Computed values

When PtTeSe4 [C2/m] is calculated with N12, the DOS within ~0.4 eV of EF is 0.387 states/eV per atom. When a (110) slab of RuCu2Al3 [No. 123] (12.8 Å thick layer) is calculated with BEEF-vdW, the workfunction is 4.83 eV. When As substituting for S (site 1 of 2) in KIrS2 [R3m] (1 in 14) is calculated with SG4, the substitution energy E_sub is 1.44 eV. We ran HSE06 on the (110) surface of MoIr3Al2 [P4/mmm] (4.1 Å film) and found that its workfunction is 4.86 eV. When a tin-on-silicon substitution (SnSi) in Ti2Mn2Ir2GaSi [No. 115] (1 out of 4) is calculated with r2SCAN (remark: doubtful: it includes the strain energy of another functional's geometry), the substitution energy E_sub is 1.53 eV. When V3GaO8 [No. 8] is calculated with PBEsol, the enthalpy of formation is -2.29 eV per atom. We ran PBEsol+DMFT on CsNiF3 [No. 160] and found that its largest long-lived d-shell local moment in the paramagnetic state is 1.936 Bohr magnetons and its max. d-shell μ_inst is 1.952 Bohr magnetons. We ran r2SCAN on a two-dimensional structure of TaPtS2Se2 [No. 8] (3 ML) (remark: doubtful) and found that its workfunction is 4.81 eV. When CuGeP2 [No. 122] is calculated with PBEsol, the elastic stiffness c33 is 125.3 GPa, the elastic stiffness c44 is 29.58 GPa and the Poisson's ratio from the Hill-averaged bulk and shear moduli is 0.404. When the (100) surface of MnPt7Ge2 [I4/mmm] (7.9 Å film) is calculated with HSE06, the computed band gap is 0.00 eV. When PtAu [No. 129] is calculated with BEEF-vdW (remark: doubtful: it includes the strain energy of another functional's geometry), the enthalpy of formation is 0.08 eV per atom. We ran MACE-MPA-0 (machine-learned potential) on a neutral Ag vacancy in NiAgS4 [P2/c] (24-atom cell, from the pure elements) and found that its ΔEf is 0.47 eV.